{"compound": "BaPdAs", "space_group": "P-6m2, #187", "method": "PBEsol+SOC", "density of states within about 0.2 eV of the Fermi energy [states/eV per atom]": 0.669, "mean Fermi velocity ⟨v_F⟩ [10⁵ m/s]": 4.212}
{"compound": "Au3Ag2In", "space_group": "P2/m", "system": "(001) surface, 12.8 Å film", "method": "DFT (PBEsol)", "remark": "doubtful: the k-mesh, or the interpolation on it, may be too coarse", "density of states within about 0.2 eV of the Fermi energy [states/eV per atom]": 0.261}
{"compound": "ZnSnSbBi", "space_group": "R3m, #160", "method": "r2SCAN+SOC", "density of states within about 0.2 eV of the Fermi energy [states/eV per atom]": 0.166, "mean Fermi velocity ⟨v_F⟩ [10⁵ m/s]": 4.913}
{"compound": "YIr2P2", "system": "(100) film, about 8 Å thick (on the ordered crystal's own axes), with Rh for the outermost Ir", "method": "r2SCAN meta-GGA", "density of states within about 0.2 eV of the Fermi energy [states/eV per atom]": 0.371}
{"compound": "Ti2RuRh", "space_group": "Fm-3m, #225", "system": "(110) surface, slab thickness = 10.8 Å", "method": "HSE06 hybrid DFT", "density of states within about 0.2 eV of the Fermi energy [states/eV per atom]": 0.418}
{"compound": "La6PSb5", "space_group": "C2/m, #12", "system": "(010) surface, slab thickness = 13.5 Å", "method": "HSE06 hybrid DFT", "density of states within about 0.2 eV of the Fermi energy [states/eV per atom]": 0.149}
{"compound": "V2Ru", "space_group": "Cmcm, #63", "system": "(001) surface, slab thickness = 10.5 Å", "method": "DFT (PBEsol)", "density of states within about 0.2 eV of the Fermi energy [states/eV per atom]": 1.051}
{"compound": "MgHfZn", "space_group": "P4/nmm, #129", "system": "(100) surface, slab thickness = 4.8 Å", "method": "r2SCAN meta-GGA", "density of states within about 0.2 eV of the Fermi energy [states/eV per atom]": 0.285}
{"compound": "HfZr2N", "space_group": "Immm, #71", "system": "(010) surface, slab thickness = 8.8 Å", "method": "DFT-LDA", "density of states within about 0.2 eV of the Fermi energy [states/eV per atom]": 0.823}
{"compound": "Nb2WS5Se", "space_group": "Cm, #8", "method": "rVV10", "density of states within about 0.2 eV of the Fermi energy [states/eV per atom]": 0.680, "G_Hill [GPa]": 29.44, "VRH Young's modulus [GPa]": 74.37, "Voigt-Reuss-Hill Poisson ratio ν_VRH": 0.263}
{"compound": "ZrTiCu", "system": "(110) film, about 9 Å thick, with Ag for the outermost Cu", "method": "HISS", "density of states within about 0.2 eV of the Fermi energy [states/eV per atom]": 0.459, "degree of spin polarisation around E_F [%]": 21.22, "largest single-site spin moment (m_max) [μB]": 1.385}
{"compound": "gamma′-TaCo3", "system": "(311) surface, slab thickness = 5.4 Å", "method": "optB88-vdW", "density of states within about 0.2 eV of the Fermi energy [states/eV per atom]": 1.304, "degree of spin polarisation around E_F [%]": -44.73, "largest single-site spin moment (m_max) [μB]": 1.293}